{"formula": "Bi2OS2", "sg": "P4/nmm", "xc": "r2SCAN+rVV10", "frequency of the lowest-lying optic mode at the zone centre [1/cm]": 25, "maximum phonon frequency ω_max at Γ (with NAC) [1/cm]": 513, "average frequency ω_avg of the polar lattice vibrations [1/cm]": 56}
{"formula": "Na2SO4 (sodium sulfate)", "sg": "P-3m1", "xc": "r2SCAN+rVV10", "frequency of the lowest-lying optic mode at the zone centre [1/cm]": -89, "maximum phonon frequency ω_max at Γ (with NAC) [1/cm]": 1306}
{"formula": "KSbF6", "sg": "Ia-3", "xc": "r2SCAN+rVV10", "frequency of the lowest-lying optic mode at the zone centre [1/cm]": -34, "maximum phonon frequency ω_max at Γ (with NAC) [1/cm]": 691}
{"formula": "trigonal antimony triiodide", "xc": "r2SCAN+rVV10", "frequency of the lowest-lying optic mode at the zone centre [1/cm]": 37, "maximum phonon frequency ω_max at Γ (with NAC) [1/cm]": 179, "minimum principal static dielectric constant ε_s,min": 6.48}
{"formula": "Sr2GaGeP", "sg": "P21/m", "xc": "r2SCAN+rVV10", "frequency of the lowest-lying optic mode at the zone centre [1/cm]": 60, "maximum phonon frequency ω_max at Γ (with NAC) [1/cm]": 390}
{"formula": "ThGeS", "sg": "P4/nmm", "xc": "r2SCAN meta-GGA", "frequency of the lowest-lying optic mode at the zone centre [1/cm]": -85, "maximum phonon frequency ω_max at the Gamma point (no NAC) [1/cm]": 268}
{"formula": "hexagonal gallium telluride", "sg": "P63/mmc", "xc": "r2SCAN+rVV10", "frequency of the lowest-lying optic mode at the zone centre [1/cm]": 17, "maximum phonon frequency ω_max at Γ (with NAC) [1/cm]": 288}
{"formula": "Bi2GeTe4", "sg": "R-3m", "xc": "r2SCAN+rVV10", "frequency of the lowest-lying optic mode at the zone centre [1/cm]": 31, "maximum phonon frequency ω_max at Γ (with NAC) [1/cm]": 156, "average frequency ω_avg of the polar lattice vibrations [1/cm]": 41}